Simulation summary

According to r2SCAN meta-GGA, tetragonal YPd5As [P4/mmm] has a Drude plasma energy of 3.2 eV, a root-mean-square Fermi velocity of 0.48 ×10⁶ m/s, a spin-summed density of states at the Fermi energy of 0.29 per eV per atom, an electron–phonon coupling constant λ of 0.21, an electron–phonon transport coupling constant λtr of 0.19 and a phonon energy at which the cumulative transport electron-phonon coupling reaches half its total of 14 meV.